Computed values

formula & symmetry & case & functional & remark & result \\
\hline
cubic Al32 N31 Sb1 & #215 & - & r2SCAN & - & net magnetization 0.00 μB/atom \\
tetragonal Ir1 Zn3 & #139 & - & r2SCAN & - & volume 13.6 Å^3/atom \\
orthorhombic S1 Ta2 (001) & #57 & - & r2SCAN & - & r²SCAN adsorption energy of H -1.05 eV \\
Heusler Cu$_2$HfAl (110) & #225 & - & r2SCAN & on (110), next to Cu and Hf & dissociation barrier of adsorbed N$_2$ (r2SCAN) 0.78 eV; E$_{TS}$ for N$_2$ dissociation in r2SCAN -0.612 eV \\
tetragonal La2 O1 Sc2 (111) & #123 & - & r²SCAN+rVV10 & - & work function φ 3.33 eV \\
Ba2NiSi3 & P-62m & (10-10) surface, no spin & r2SCAN & - & work function φ 3.09 eV \\
monoclinic CeTaO4 & P21/c & - & r2SCAN & - & calculated lowest direct bandgap 0.53 eV \\
In4As3S & I-42m & (103) surface & r²SCAN+rVV10 & - & surface energy σ 0.53 J/m^2 \\
cubic Ir1 Nb1 Ta2 (211) & #225 & - & r2SCAN & - & work function φ 3.94 eV \\
KTi5Te10 & P-1 & - & r²SCAN+rVV10 & - & density 4.78 g/cm^3; energy above the lowest-energy combination of other phases 24 meV per atom; cohesive energy per atom 4.02 eV per atom; density of states at the Fermi level 0.43 per eV per atom \\
cubic Cu1 Se1 Te1 (100) & #198 & - & r²SCAN+rVV10 & - & work function φ 4.98 eV \\
monoclinic O6 Si2 V1 (110) & #15 & - & r²SCAN+U & - & energy of adsorption E$_{ad}$ of H bound to an anion -0.43 eV \\
orthorhombic Ge4 Mn4 Sc3 (121) & #71 & - & r2SCAN & - & work function φ 4.11 eV \\
ZnAl2S4 & I-4 & - & r2SCAN & - & DOS effective mass of electrons m$_{de}$ 0.56 m_0; valence-band DOS effective mass 4.00 m_0; minimum CB to CB+1 separation ΔE$_{min}$ around the CBM 0.10 eV; electron effective mass in the lightest direction 0.38 m_0; maximum directional electron effective mass 0.86 m_0; magnitude of the exchange splitting of the conduction band edge 0.00 eV \\
trigonal In1 S3 Sn1 & #162 & - & r²SCAN+rVV10 & - & density 4.46 g/cm^3; energy above the lowest-energy combination of other phases 156 meV per atom; cohesive energy per atom 3.56 eV per atom \\
tetragonal Cu4 Sn2 Sr1 (310) & #140 & - & PBEsol & - & work function φ 3.95 eV \\